First-principles data

compound & space group & functional & E$_{form}$ [eV atom⁻¹] \\
\hline
In$_4$Ga$_2$Se$_5$S & P3m1, trigonal & r²SCAN+D3(BJ) & -0.66 \\